[DFT-r2SCAN] Nb7Co6 in R-3m, -1% [1-100] uniaxial strain: atomic volume = 14.0 Å³/atom
[MACE-MPA-0 (machine-learned potential)] ordered Ga0.625Al0.375P in Amm2, -1% [001] uniaxial strain: atomic volume = 20.8 Å³/atom
[MACE-MPA-0 (machine-learned potential)] Hf5ZrO3 in R3: atomic volume = 15.6 Å³/atom
[DFT-PBEsol] GaAl6P7 in R3m: atomic volume = 20.4 Å³/atom
[DFT-PBEsol] Zr4Al in I4/mmm: atomic volume = 21.0 Å³/atom
[PET-OMat-S (machine-learned potential)] GdY2Ag3In3 in Amm2, (001) in-plane biaxial strain of +0.5%: atomic volume = 24.0 Å³/atom
[DFT-PBEsol] NbV4Co5 in P4/mmm: atomic volume = 11.7 Å³/atom
[TPSS] CsSnSb in P63mc: atomic volume = 42.4 Å³/atom
[DFT-PBEsol] Ti3Nb2V2N7 in R3m, (0001) in-plane biaxial strain of +1.5%: atomic volume = 9.6 Å³/atom
[PET-MAD-S 1.6 (machine-learned potential)] BaGe2Te3 in P-3m1: atomic volume = 32.1 Å³/atom
[rev-vdW-DF2] Ta2MoTe6 in C2/m: atomic volume = 26.6 Å³/atom
[DFT (LDA)] AgScSeTe in R3m: atomic volume = 23.6 Å³/atom